DFT results

r2SCAN+rVV10 gives C14H9BrN2 in P21 a per-atom electron population of the occupied Br(4p) states of 5.0 and a VBM-referenced center of mass of the occupied Br 4p partial DOS of -2.39 eV. r²SCAN predicts that BaPdIn$_{3}$ in Cmcm has a per-atom electron population of the occupied In(5p) states of 2.2 and a mean energy of the filled indium 5p states measured from the Fermi level of -2.42 eV. r²SCAN gives ScTi$_{2}$InC in P4/mmm a per-atom electron population of the occupied In(5p) states of 2.7, a mean energy of the filled indium 5p states measured from the Fermi level of -2.26 eV, a per-atom electron population of the occupied C(2p) states of 3.5 and a mean energy of the filled carbon 2p states measured from the Fermi level of -3.38 eV. r²SCAN predicts that Sc$_{4}$SnC$_{2}$Sb in P$\bar{6}$m2 has a per-atom electron population of the occupied Sc(3d) states of 1.8, a per-atom electron population of the occupied Sn(5s) states of 1.5, a mean energy of the filled tin 5s states measured from the Fermi level of -7.08 eV, a per-atom electron population of the occupied Sn(5p) states of 2.9, a mean energy of the filled tin 5p states measured from the Fermi level of -2.33 eV and a per-atom electron population of the occupied C(2p) states of 3.5. r²SCAN predicts that CaLaIn2 in P4/mmm has a per-atom electron population of the occupied In(5p) states of 2.3 and a mean energy of the filled indium 5p states measured from the Fermi level of -1.54 eV. r²SCAN gives Ca$_{2}$Sc$_{4}$As$_{3}$O$_{2}$ in I4/mmm a per-atom electron population of the occupied O(2p) states of 5.0 and a mean energy of the filled oxygen 2p states measured from the Fermi level of -6.39 eV. r2SCAN+rVV10 predicts that C8H9CuF8N4Sb in P4/nmm has a per-atom electron population of the occupied Cu(3d) states of 9.3, a VBM-referenced center of mass of the occupied Cu 3d partial DOS of -2.15 eV, a per-atom electron population of the occupied Sb(5s) states of 0.6, a VBM-referenced center of mass of the occupied Sb 5s partial DOS of -9.91 eV, a per-atom electron population of the occupied Sb(5p) states of 0.8 and a VBM-referenced center of mass of the occupied Sb 5p partial DOS of -6.76 eV. r2SCAN+U+rVV10 gives vacancy-ordered double perovskite Cs2CrI6 in Fm-3m a per-atom electron population of the occupied Cs(5p) states of 6.0, a mean energy of the filled cesium 5p states measured from the Fermi level of -7.27 eV, a per-atom electron population of the occupied Cr(3d) states of 4.7, a mean energy of the filled chromium 3d states measured from the Fermi level of -2.05 eV, a per-atom electron population of the occupied I(5p) states of 5.4 and a mean energy of the filled iodine 5p states measured from the Fermi level of -1.40 eV. r²SCAN predicts that Mg2Al in C2/m has a per-atom electron population of the occupied Al(3p) states of 2.8 and a mean energy of the filled aluminum 3p states measured from the Fermi level of -3.26 eV. r²SCAN gives HfTi$_{6}$In$_{5}$ in Immm a per-atom electron population of the occupied Hf(5d) states of 3.2, a mean energy of the filled hafnium 5d states measured from the Fermi level of -1.60 eV, a per-atom electron population of the occupied Ti(3d) states of 2.9, a mean energy of the filled titanium 3d states measured from the Fermi level of -1.35 eV, a per-atom electron population of the occupied In(5s) states of 1.1 and a mean energy of the filled indium 5s states measured from the Fermi level of -6.29 eV. r²SCAN gives Ca$_{2}$Ni$_{3}$RhSi$_{4}$ in P$\bar{4}$m2 a per-atom electron population of the occupied Ni(3d) states of 8.9, a mean energy of the filled nickel 3d states measured from the Fermi level of -2.37 eV, a per-atom electron population of the occupied Rh(4d) states of 8.5, a mean energy of the filled rhodium 4d states measured from the Fermi level of -3.46 eV, a per-atom electron population of the occupied Si(3p) states of 3.1 and a mean energy of the filled silicon 3p states measured from the Fermi level of -3.54 eV. r²SCAN predicts that ScHfCoRh in F$\bar{4}$3m has a per-atom electron population of the occupied Sc(3d) states of 1.9, a mean energy of the filled scandium 3d states measured from the Fermi level of -2.47 eV, a per-atom electron population of the occupied Hf(5d) states of 3.0, a mean energy of the filled hafnium 5d states measured from the Fermi level of -2.67 eV, a per-atom electron population of the occupied Co(3d) states of 7.8 and a mean energy of the filled cobalt 3d states measured from the Fermi level of -2.24 eV. r2SCAN+U predicts that MnPtSnO$_{6}$ in P4$_{2}$nm has a per-atom electron population of the occupied Mn(3d) states of 4.8, a VBM-referenced center of mass of the occupied Mn 3d partial DOS of -4.77 eV, a per-atom electron population of the occupied Pt(5d) states of 7.6, a VBM-referenced center of mass of the occupied Pt 5d partial DOS of -3.89 eV, a per-atom electron population of the occupied Sn(5s) states of 0.6 and a VBM-referenced center of mass of the occupied Sn 5s partial DOS of -7.42 eV. r²SCAN gives Sc$_{6}$BiP$_{2}$Te$_{3}$ in C2/m a per-atom electron population of the occupied Sc(3d) states of 1.9, a mean energy of the filled scandium 3d states measured from the Fermi level of -2.73 eV, a per-atom electron population of the occupied Bi(6s) states of 1.6, a mean energy of the filled bismuth 6s states measured from the Fermi level of -11.40 eV, a per-atom electron population of the occupied Bi(6p) states of 4.0 and a mean energy of the filled bismuth 6p states measured from the Fermi level of -2.79 eV. r²SCAN gives ScNiZn$_{4}$ in Pmma a per-atom electron population of the occupied Sc(3d) states of 2.2, a mean energy of the filled scandium 3d states measured from the Fermi level of -1.77 eV, a per-atom electron population of the occupied Ni(3d) states of 9.0, a mean energy of the filled nickel 3d states measured from the Fermi level of -2.07 eV, a per-atom electron population of the occupied Zn(3d) states of 10 and a mean energy of the filled zinc 3d states measured from the Fermi level of -7.43 eV. r²SCAN predicts that Ba$_{4}$Ag in Pm$\bar{3}$m has a per-atom electron population of the occupied Ba(5p) states of 6.0, a mean energy of the filled barium 5p states measured from the Fermi level of -14.83 eV, a per-atom electron population of the occupied Ag(4d) states of 9.9 and a mean energy of the filled silver 4d states measured from the Fermi level of -5.25 eV. r2SCAN+rVV10 gives Li$_{3}$LaY$_{2}$Te$_{6}$ in C2/m a per-atom electron population of the occupied Te(5p) states of 4.8 and a VBM-referenced center of mass of the occupied Te 5p partial DOS of -1.88 eV. r²SCAN predicts that allabogdanite (diiron phosphide) in Pnma has a per-atom electron population of the occupied Fe(3d) states of 6.9, a mean energy of the filled iron 3d states measured from the Fermi level of -2.60 eV, a per-atom electron population of the occupied P(3p) states of 3.8 and a mean energy of the filled phosphorus 3p states measured from the Fermi level of -5.69 eV. r²SCAN gives Dy2Hf2Mo7O28 in C2/c a per-atom electron population of the occupied O(2p) states of 4.7 and a VBM-referenced center of mass of the occupied O 2p partial DOS of -2.28 eV. r2SCAN+rVV10 gives CH$_{4}$EuNaO$_{7}$P$_{2}$ in P2$_{1}$/c a per-atom electron population of the occupied C(2p) states of 3.6, a VBM-referenced center of mass of the occupied C 2p partial DOS of -4.04 eV, a per-atom electron population of the occupied P(3p) states of 1.2, a VBM-referenced center of mass of the occupied P 3p partial DOS of -4.77 eV, a per-atom electron population of the occupied O(2p) states of 5.0 and a VBM-referenced center of mass of the occupied O 2p partial DOS of -2.60 eV. r2SCAN+rVV10 predicts that Sn$_{4}$SbAsSe$_{2}$ in P2/m has a per-atom electron population of the occupied Sn(5s) states of 1.7, a mean energy of the filled tin 5s states measured from the Fermi level of -6.39 eV, a per-atom electron population of the occupied Sn(5p) states of 2.0, a per-atom electron population of the occupied Sb(5s) states of 1.6, a mean energy of the filled antimony 5s states measured from the Fermi level of -9.38 eV and a per-atom electron population of the occupied Sb(5p) states of 3.5. r2SCAN+rVV10 gives Ba6Te3SeS2 in C2/m a per-atom electron population of the occupied Se(4p) states of 5.5, a VBM-referenced center of mass of the occupied Se 4p partial DOS of -1.32 eV, a per-atom electron population of the occupied S(3p) states of 5.5 and a VBM-referenced center of mass of the occupied S 3p partial DOS of -1.46 eV. r²SCAN predicts that CoNiRh$_{14}$ in Amm2 has a per-atom electron population of the occupied Co(3d) states of 7.6, a mean energy of the filled cobalt 3d states measured from the Fermi level of -2.92 eV, a per-atom electron population of the occupied Ni(3d) states of 8.7, a mean energy of the filled nickel 3d states measured from the Fermi level of -2.17 eV, a per-atom electron population of the occupied Rh(4d) states of 8.2 and a mean energy of the filled rhodium 4d states measured from the Fermi level of -3.11 eV. r²SCAN predicts that Co$_{3}$Ni$_{2}$Pt$_{2}$ in C2/m has a per-atom electron population of the occupied Co(3d) states of 7.7, a mean energy of the filled cobalt 3d states measured from the Fermi level of -2.82 eV, a per-atom electron population of the occupied Ni(3d) states of 8.8, a mean energy of the filled nickel 3d states measured from the Fermi level of -2.10 eV, a per-atom electron population of the occupied Pt(5d) states of 9.0 and a mean energy of the filled platinum 5d states measured from the Fermi level of -4.07 eV.